According to r2SCAN meta-GGA, LiAlMo<sub>2</sub>O<sub>8</sub> (lithium aluminum molybdate) [#3] (remark: without LO-TO splitting) has a highest-frequency Γ mode without LO–TO splitting of 915 cm⁻¹.
According to r2SCAN meta-GGA, NaN<sub>3</sub> (sodium azide) [#140] (remark: without LO-TO splitting) has a highest-frequency Γ mode without LO–TO splitting of 2127 cm⁻¹.
According to r2SCAN meta-GGA, barium lutetium sulfide (BaLu<sub>2</sub>S<sub>4</sub>) [#10] (remark: without LO-TO splitting) has a highest-frequency Γ mode without LO–TO splitting of 309 cm⁻¹.
According to r2SCAN meta-GGA, KNaSiF<sub>6</sub> (sodium potassium fluorosilicate) [#216] (remark: without LO-TO splitting) has a highest-frequency Γ mode without LO–TO splitting of 720 cm⁻¹.
According to r2SCAN meta-GGA, Ba3Ga3TaSi2O14 [P321] (remark: without LO-TO splitting) has a highest-frequency Γ mode without LO–TO splitting of 998 cm⁻¹.
At the r²SCAN+rVV10 level, thallium silver copper iodide (Tl<sub>2</sub>AgCuI<sub>4</sub>) [#121] (remark: without LO-TO splitting) shows a highest-frequency Γ mode without LO–TO splitting of 146 cm⁻¹.
According to r2SCAN meta-GGA, Ag<sub>3</sub>BrCl<sub>2</sub> [#164] (remark: without LO-TO splitting) has a highest-frequency Γ mode without LO–TO splitting of 187 cm⁻¹.
According to r²SCAN+rVV10, K2TlCl3 [C2/m] (remark: without LO-TO splitting) has a highest-frequency Γ mode without LO–TO splitting of 187 cm⁻¹.
According to r2SCAN meta-GGA, BiSbF6 [Pm] (remark: without LO-TO splitting) has a highest-frequency Γ mode without LO–TO splitting of 534 cm⁻¹.
At the r²SCAN+D4 level, Hf(CN<sub>2</sub>)<sub>2</sub> (hafnium carbodiimide) [#12] (remark: without LO-TO splitting) shows a highest-frequency Γ mode without LO–TO splitting of 2121 cm⁻¹.
According to r²SCAN+rVV10, LiSi5BO12 [P21] (remark: without LO-TO splitting) has a highest-frequency Γ mode without LO–TO splitting of 1205 cm⁻¹.
According to r²SCAN+rVV10, potassium sodium selenide (KNaSe) [#62] (remark: without LO-TO splitting) has a highest-frequency Γ mode without LO–TO splitting of 197 cm⁻¹.